According to vdW-DF-cx, GaSiZr4 [I422, tetragonal] has a density of states within about 0.2 eV of the Fermi energy of 0.765 states/eV per atom.
According to r2SCAN+rVV10, PbTe2 [I4/mcm] has a density of states within about 0.2 eV of the Fermi energy of 0.061 states/eV per atom.
At the DFT-LDA level, ordered Zr0.5Ti0.5C [P-3m1, trigonal] shows a density of states within about 0.2 eV of the Fermi energy of 0.154 states/eV per atom.
According to r2SCAN+rVV10, AlRh2Si2 [P-3m1, trigonal] (keeping the Ni2AlSi2 lattice) has a density of states within about 0.2 eV of the Fermi energy of 0.176 states/eV per atom.
At the r2SCAN+SOC level, PdNi2AgSn2 [Cmmm] (+1.6% biaxial strain in the (100) plane) shows a density of states within about 0.2 eV of the Fermi energy of 0.495 states/eV per atom, an energy difference ΔE with respect to the unstrained lattice of 4.108 meV/atom and an average in-plane stress (σ_xx + σ_yy)/2 (tensile > 0) of 2.374 GPa.
According to GGA-PBEsol, Mo3Cu [Cmmm] has a density of states within about 0.2 eV of the Fermi energy of 0.597 states/eV per atom, a ⟨v_F⟩ of 6.132 10⁵ m/s, an isotropic shear modulus μ (Hill approximation) of 88.79 GPa, a Young's modulus E in the Hill approximation of 237.4 GPa, a VRH Poisson's ratio of 0.337 and a polycrystalline longitudinal sound velocity of 5.987 km s⁻¹.
According to DFT-LDA, GeHf2 [I4/mcm, tetragonal] (under uniaxial strain of +1% in the [110] direction) has a density of states within about 0.2 eV of the Fermi energy of 0.393 states/eV per atom, an energy difference ΔE with respect to the unstrained lattice of 1.237 meV/atom and an axial stress under uniaxial loading (tensile positive) of 2.176 GPa.
At the SCAN level, NiPt2Zr [P4/mmm, tetragonal] shows a density of states within about 0.2 eV of the Fermi energy of 0.236 states/eV per atom and a ⟨v_F⟩ of 3.038 10⁵ m/s.
At the SCAN level, PdSb3Ti2 [P-4m2, tetragonal] shows a density of states within about 0.2 eV of the Fermi energy of 0.681 states/eV per atom.
According to optB88-vdW, HfTi3 [P4/mmm] has a density of states within about 0.2 eV of the Fermi energy of 1.685 states/eV per atom and a ⟨v_F⟩ of 3.382 10⁵ m/s.
According to OFR2, AlAuSr2 [R3m, rhombohedral] has a density of states within about 0.2 eV of the Fermi energy of 0.858 states/eV per atom and a ⟨v_F⟩ of 3.690 10⁵ m/s.
According to rev-vdW-DF2, Ge2MoNi2Pd [P4mm, tetragonal] (under uniaxial strain of -1% in the [001] direction) has a density of states within about 0.2 eV of the Fermi energy of 0.831 states/eV per atom.
According to r²SCAN, CaC2-type yttrium dicarbide (+1% isotropic strain within the (001) plane) has a density of states within about 0.2 eV of the Fermi energy of 0.248 states/eV per atom, a ⟨v_F⟩ of 9.508 10⁵ m/s, an energy difference ΔE with respect to the unstrained lattice of 2.232 meV/atom and an average in-plane stress (σ_xx + σ_yy)/2 (tensile > 0) of 2.508 GPa.
According to r²SCAN, AlNi7 [I4/mmm, tetragonal] (-0.75% isotropic strain within the (100) plane) has a density of states within about 0.2 eV of the Fermi energy of 0.968 states/eV per atom, a near-E_F spin polarization of -59.02 %, a highest spin moment of any atom of 0.741 μ_B, an energy difference ΔE with respect to the unstrained lattice of 1.033 meV/atom and an average in-plane stress (σ_xx + σ_yy)/2 (tensile > 0) of -1.976 GPa.
According to r²SCAN, TiTaMg2 [P4/mmm] (on the lattice of TiTaIn2) has a density of states within about 0.2 eV of the Fermi energy of 0.720 states/eV per atom, a ⟨v_F⟩ of 3.693 10⁵ m/s, a near-E_F spin polarization of 0.70 % and a highest spin moment of any atom of 1.067 μ_B.
According to r²SCAN, PRuSr [P4/nmm, tetragonal] has a density of states within about 0.2 eV of the Fermi energy of 0.522 states/eV per atom, a direction-averaged Drude plasma frequency of 2.723 eV, an ω_p (basal plane) of 3.063 eV, a ħω_p,c of 1.865 eV, a ρ_0λ averaged over transport directions of 25.49 10⁻¹⁶ Ω m² and a basal-plane ρλ of 20.17 10⁻¹⁶ Ω m².
At the HSE level, Ag3Si [Cmmm, orthorhombic] shows a density of states within about 0.2 eV of the Fermi energy of 0.252 states/eV per atom.
At the HSE level, MnFeAl [P4/nmm] shows a density of states within about 0.2 eV of the Fermi energy of 0.452 states/eV per atom, a near-E_F spin polarization of -51.86 % and a highest spin moment of any atom of 4.089 μ_B.
At the HSE level, Co2GaGe [Fm-3m] shows a density of states within about 0.2 eV of the Fermi energy of 0.259 states/eV per atom, a near-E_F spin polarization of -14.41 % and a highest spin moment of any atom of 1.096 μ_B.
According to GGA-PBEsol, NbW [Cmme, orthorhombic] has a density of states within about 0.2 eV of the Fermi energy of 0.631 states/eV per atom, a ⟨v_F⟩ of 6.208 10⁵ m/s, a direction-averaged Drude plasma frequency of 7.243 eV, a ρ_0λ averaged over transport directions of 7.360 10⁻¹⁶ Ω m² and a relative total energy (Cmmm phase taken as zero) of 8.60 meV/atom.
At the DFT-LDA level, Ir2Pt [P-3m1, trigonal] shows a density of states within about 0.2 eV of the Fermi energy of 1.097 states/eV per atom and a ⟨v_F⟩ of 5.012 10⁵ m/s.
According to optB88-vdW, Ba2In3Mg [Cm, monoclinic] (at p = 1 GPa) has a density of states within about 0.2 eV of the Fermi energy of 0.570 states/eV per atom.
According to r²SCAN, dimolybdenum carbide [Pnnm, orthorhombic] has a density of states within about 0.2 eV of the Fermi energy of 0.551 states/eV per atom, a direction-averaged Drude plasma frequency of 6.117 eV and a ρ_0λ averaged over transport directions of 7.654 10⁻¹⁶ Ω m².
At the WC level, AgVZr [P4/nmm, tetragonal] (at p = 2.5 GPa) shows a density of states within about 0.2 eV of the Fermi energy of 0.815 states/eV per atom.
According to TM, AgNNi3 [Pm-3m, cubic] (+3% isotropic strain within the (001) plane) has a density of states within about 0.2 eV of the Fermi energy of 0.912 states/eV per atom, a near-E_F spin polarization of -29.37 %, a highest spin moment of any atom of 0.293 μ_B, an energy difference ΔE with respect to the unstrained lattice of 19.98 meV/atom and an average in-plane stress (σ_xx + σ_yy)/2 (tensile > 0) of 9.231 GPa.
According to r2SCAN+rVV10+SOC, Ti2TaIr [P42/mmc] has a density of states within about 0.2 eV of the Fermi energy of 0.961 states/eV per atom.
At the r²SCAN level, La4SiSeS2 [P2/m] (on the lattice of Y4SiSeS2) shows a density of states within about 0.2 eV of the Fermi energy of 0.349 states/eV per atom.
At the GGA-PBEsol level, Mg3Cu4Al [P4/mmm] (on the lattice of Mg3Rh4Al) shows a density of states within about 0.2 eV of the Fermi energy of 0.266 states/eV per atom.
At the r²SCAN level, F6InPt [C2/m, monoclinic] (remark: doubtful: the average over energy may be far from the value at the Fermi level itself, and can even change the other way) shows a density of states within about 0.2 eV of the Fermi energy of 0.625 states/eV per atom.
According to HSE, Ba3LaC4 [I4/mmm] (remark: doubtful: a missing or small moment may come from starting with too little spin, or none) has a density of states within about 0.2 eV of the Fermi energy of 0.762 states/eV per atom.
According to rev-vdW-DF2, Ge4PbSi3 [R3m, rhombohedral] ((0001)-plane biaxial strain: -2.25%, cell clamped out of plane) has a density of states within about 0.2 eV of the Fermi energy of 0.167 states/eV per atom, an energy difference ΔE with respect to the unstrained lattice of 11.93 meV/atom and an average in-plane stress (σ_xx + σ_yy)/2 (tensile > 0) of -3.452 GPa.
At the optB88-vdW level, TaMoPd2 [Cmmm] shows a density of states within about 0.2 eV of the Fermi energy of 0.702 states/eV per atom and a ⟨v_F⟩ of 4.155 10⁵ m/s.